Q: What does HISS give for LiZn2AlSe4 in I-42m, tetragonal?
A: The bulk modulus is 55 GPa.

Q: What does PET-OMat-S (machine-learned potential) give for CdTlAsSe in R3m, rhombohedral?
A: The bulk modulus is 40 GPa.

Task: estimate the HSE06+D3(BJ) result for La2YF3At6 in Cm, monoclinic.
Answer: bulk modulus 33 GPa

Task: estimate the DFT-PBEsol result for ZnSiN2 in P3m1, trigonal.
Answer: bulk modulus 185 GPa

Q: What does PET-OMat-S (machine-learned potential) give for Ga3AsBi2 in Cmc21, orthorhombic?
A: The bulk modulus is 40 GPa.

Q: What does DFT-PBEsol give for Sr3NF3 in Pm-3m, cubic?
A: The bulk modulus is 65 GPa.

Task: estimate the rev-vdW-DF2 result for MgIrCuAl in F-43m, cubic.
Answer: bulk modulus 143 GPa

Q: What does PET-MAD-S 1.6 (machine-learned potential) give for Zr2ZnGa5 in Cmmm?
A: The bulk modulus is 100 GPa.

Q: What does DFT-PBEsol give for TiPtSi in P63mc, hexagonal?
A: The bulk modulus is 177 GPa.

Q: What does PET-MAD-S 1.6 (machine-learned potential) give for Hf2TiRu3Al6 in Imm2, orthorhombic?
A: The bulk modulus is 162 GPa.

Task: estimate the PET-OMat-S (machine-learned potential) result for MgTiSe3 in R-3.
Answer: bulk modulus 56 GPa

Q: What does SevenNet-0 (machine-learned potential) give for CrRe3Fe2Al2 in Fmmm (remark: doubtful: it relaxed to a cell whose proportions differ from the given one's by over 8%)?
A: The bulk modulus is 201 GPa.